{"compound": "ThSnBr6", "space_group": "P-6", "method": "r2SCAN+rVV10", "formation energy [eV/atom]": -1.5}
{"compound": "ThBi", "space_group": "Pm-3m", "system": "(110) surface", "method": "r2SCAN meta-GGA", "work function φ [eV]": 3.6}
{"compound": "CeThN3H", "space_group": "P3m1", "method": "r2SCAN+rVV10", "calculated band-gap energy [eV]": 1.3}
{"compound": "H|Si2Ge1Si2|CH3 at −2.3% strain with 16.5×10¹² holes per cm²", "method": "VASP (PBE, rigid bands)", "Stark-induced change in the band gap [meV]": -33}
{"compound": "CuGaSnSe4(100) surface", "space_group": "I-4", "system": "against: TiO2", "method": "r2SCAN+rVV10", "IE (semilocal DFT) [eV]": 5.88, "electron affinity χ from a semilocal functional [eV]": 5.11}
{"compound": "KMoO2(PO4)", "space_group": "Fddd", "method": "r2SCAN meta-GGA", "mean atomic volume [Å^3/atom]": 15}
{"compound": "NC–Si–Si(NH)–CH3 surface dimer under −0.8% strain", "method": "VASP (PBE, half hole)", "Si 2p chemical shift for the right-hand atom [eV]": 0.51}
{"compound": "BP:Be ([Be] = 10^19.8 cm⁻³, growth temperature 1100 °C, anion share 0.45)", "method": "VASP (PBEsol with hybrid band edges)", "remark": "in holes, at the solubility limit", "log₁₀ of the upper limit on doping in cm⁻³": 18.71}
{"compound": "BaNiGe(001) surface", "space_group": "Pnma", "system": "NSP calculation", "method": "r2SCAN meta-GGA", "surface energy γ [J/m²]": 0.6}
{"compound": "H2O/LiF(001) (ε = −1%)", "method": "VASP (PBE-D3)", "E_binding [eV]": 0.273}
{"compound": "YP2(11-2) surface", "space_group": "P21/c", "method": "r2SCAN+rVV10", "surface energy γ [J/m²]": 1.1}
{"compound": "SrPo(BO3)2", "space_group": "R-3", "method": "r2SCAN+rVV10", "net magnetic moment μ [μ_B/atom]": 0.0}
{"compound": "Ca-doped Al12Ga24N36", "method": "VASP (HSE06 on PBE+U geometries)", "defect level (VBM = 0) [eV]": 0.9120, "log10 of the hole-capture rate coefficient [cm³/s]": -6.21, "peak temperature in the DLTS spectrum [K]": 402, "radiative electron capture coefficient [10⁻¹³ cm³/s]": 0.164}
{"compound": "YCo3", "space_group": "R-3m", "method": "r2SCAN meta-GGA", "crystal density [g cm⁻³]": 7.51, "E_coh per atom [eV/atom]": 4.66, "DOS at EF [per eV per atom]": 0.88}
{"compound": "BaBiO2Cl", "space_group": "Cmcm", "method": "r2SCAN+rVV10", "net magnetic moment μ [μ_B/atom]": 0.0}
{"compound": "PbSbO3Cl", "space_group": "R-3", "method": "HSE06+D3", "formation energy [eV/atom]": -1.4}
{"compound": "CdTe with a MgTe content of 8% and sodium doping of 10^17 cm⁻³, for a growth temperature of 600 °C and an anion share of 0.9", "method": "VASP (PBEsol with hybrid band edges)", "common logarithm of the number of holes per cubic centimeter": 15.84, "EA − EV [eV]": 0.0633, "log₁₀ of the solubility C_sol in cm⁻³": 19.60, "supersaturation (μ − μ_sat) [eV]": -0.382}
{"compound": "RbVB2O6", "space_group": "Pmn21", "method": "HSE06 hybrid DFT", "calculated band-gap energy [eV]": 3.9}
{"compound": "Ra3ScRhO6", "space_group": "C2/m", "method": "r2SCAN meta-GGA", "formation energy [eV/atom]": -2.6}
{"compound": "Pt3Tl", "space_group": "Pm-3m", "method": "r2SCAN+rVV10", "formation energy [eV/atom]": -0.1}
{"compound": "SrYTe2", "space_group": "R-3m", "system": "(10-14) surface", "method": "DFT (PBE)", "work function φ [eV]": 2.7}
{"compound": "Ti2RuPd(110) surface", "space_group": "Fm-3m", "method": "r2SCAN+rVV10", "surface energy γ [J/m²]": 2.1}
{"compound": "La3Mg3Ni2Au", "space_group": "Pnma", "system": "(121) surface, no spin", "method": "r2SCAN meta-GGA", "work function φ [eV]": 3.2}
{"compound": "Ba2CaPd2", "space_group": "R-3", "method": "r2SCAN meta-GGA", "formation energy [eV/atom]": -0.5}
{"compound": "YZrNi2", "space_group": "Pmmn", "system": "species: Fe O2", "method": "r2SCAN meta-GGA", "energy released on reaction with solid Fe [eV per Fe atom]": 0.06, "first-stage gravimetric Fe uptake capacity [%]": 25.0, "exothermicity of the O2 uptake reaction [eV per molecule]": 12.48, "first-step O2 uptake by mass [%]": 8.1}
{"compound": "Pr2MgNi2", "space_group": "P4/mbm", "method": "r2SCAN meta-GGA", "remark": "4f moments left out", "net magnetic moment μ [μ_B/atom]": 0.0}
{"compound": "CrB-type ThRh(111) surface", "method": "r2SCAN meta-GGA", "work function φ [eV]": 3.4}
{"compound": "ordered Cs0.4Li0.6F", "space_group": "P321", "method": "r2SCAN meta-GGA", "formation energy [eV/atom]": -3.0}
{"compound": "TiN: the TiN(001) surface with 1 O and 2 H added, and 1 Ti removed, structure 2bd956", "method": "Our DFT code (PBEsol)", "energy relative to the starting structure [eV]": -1.64}
{"compound": "ZnSc2Al2O7(10-14) surface", "space_group": "R3m", "method": "r2SCAN meta-GGA", "surface energy γ [J/m²]": 1.4}
{"compound": "N2/NaF(001) (ε = +1%)", "method": "CCSD(T) embedded in MP2 and periodic PBE-D3", "E_binding [eV]": 0.0829}
{"compound": "YHgP3O9", "space_group": "P-6c2", "method": "DD-r2SCANH with spin-orbit coupling", "calculated band-gap energy [eV]": 6.8}